- AlAsO3 (R-3, rhombohedral): PBE average volume per atom 15 Å³/atom